First-principles data

A slab cut parallel to the (111) plane of SrTl3 (≈8 Å thick, Sr → Ca substitution at the outermost Sr sites) was studied in LDA+SOC (remark: doubtful: the k-mesh, or the interpolation on it, may be too coarse), where its density of electronic states g(E) within roughly 0.2 eV on either side of the Fermi level equals 0.550 states/eV per atom.

The (11-20) surface of Ir7Rh2 [P-31m] (7.0 Å film) was studied in PBEsol (remark: doubtful), where its density of electronic states g(E) within roughly 0.2 eV on either side of the Fermi level equals 1.376 states/eV per atom.

a (101)-oriented TiNi2Si3 surface [I4/mmm] (3.7 Å thick) was studied in r2SCAN+rVV10, where its density of electronic states g(E) within roughly 0.2 eV on either side of the Fermi level equals 0.504 states/eV per atom.

A slab cut parallel to the (100) plane of Zr2ZnAl (t_film ≈ 11 Å, surface ∥ parent {110}_tet) was studied in PBEsol, where its density of electronic states g(E) within roughly 0.2 eV on either side of the Fermi level equals 0.982 states/eV per atom.

Within rVV10, an atomically thin sheet of Ge2Te3 [P-31m] (4-layer slab) is found to have a density of electronic states g(E) within roughly 0.2 eV on either side of the Fermi level of 0.488 states/eV per atom.

CaCuSn [P-62m] was studied in vdW-DF3-opt2, where its density of electronic states g(E) within roughly 0.2 eV on either side of the Fermi level equals 0.444 states/eV per atom.

a (10-10)-oriented Hf3C2N surface [P-3m1] (11.2 Å thick) was studied in PBEsol, where its density of electronic states g(E) within roughly 0.2 eV on either side of the Fermi level equals 0.413 states/eV per atom.

a (100)-oriented AgAl surface [P4/nmm] (8.6 Å thick) was studied in r²SCAN, where its density of electronic states g(E) within roughly 0.2 eV on either side of the Fermi level equals 0.364 states/eV per atom.